Calculated properties

compound; system; functional; remark; result
otherwise clean GaAs(110) surface; "reaction PH3(g) + Cl* → PH2* + HCl(g) (exchange with a surface group; the molecule's H atom bonds to the surface group's Cl atom, and the rest of the molecule stays on the surface) at a surface Ga atom, a neighbouring As bears H, 1.35 nm² cell"; r2SCAN+rVV10; -; "transition-state interatomic distance of the H–Cl bond made in the reaction 1.41 angstrom; transition-state interatomic distance of the P–H bond broken in the reaction 2.02 angstrom; transition-state interatomic distance of the Ga–Cl bond broken in the reaction 3.00 angstrom; lower bound on the imaginary vibrational wavenumber of the transition state 53 cm-1"
Ge(111) saturated with one H on every outermost Ge atom; "reaction Ge-H* + Si2Cl6 → Ge-Si(SiCl3)Cl2* + HCl (ligand exchange on a hydrogen-ended surface; SiCl3 = trichlorosilyl), 1.25 nm² cell"; r2SCAN+rVV10; -; "transition-state interatomic distance of the H–Cl bond made in the reaction 1.74 angstrom; transition-state interatomic distance of the Si–Ge bond made in the reaction 2.90 angstrom; transition-state interatomic distance of the Ge–H bond broken in the reaction 1.91 angstrom; transition-state interatomic distance of the Si–Cl bond broken in the reaction 2.77 angstrom; lower bound on the imaginary vibrational wavenumber of the transition state 758 cm-1"
low-cristobalite SiO2(101) with 4.9 single silanol groups per square nanometre; reaction O-H* + VCl4 → O-VCl3* + HCl (first ligand exchange), 1.63 nm² cell; r2SCAN+rVV10; -; "transition-state interatomic distance of the H–Cl bond made in the reaction 1.65 angstrom; transition-state interatomic distance of the V–O bond made in the reaction 1.89 angstrom; transition-state interatomic distance of the O–H bond broken in the reaction 1.12 angstrom; transition-state interatomic distance of the V–Cl bond broken in the reaction 3.09 angstrom; lower bound on the imaginary vibrational wavenumber of the transition state 82 cm-1"
TiN(111) surface with every next-layer N site taken by O and H bound to one O in three; reaction O-H* + TiCl4 → O-TiCl3* + HCl (first ligand exchange), 0.93 nm² cell; r2SCAN+rVV10; a structure isn't fully relaxed; "transition-state interatomic distance of the H–Cl bond made in the reaction 1.33 angstrom; transition-state interatomic distance of the Ti–O bond made in the reaction 1.86 angstrom; transition-state interatomic distance of the O–H bond broken in the reaction 1.66 angstrom; transition-state interatomic distance of the Ti–Cl bond broken in the reaction 3.19 angstrom; lower bound on the imaginary vibrational wavenumber of the transition state 75 cm-1"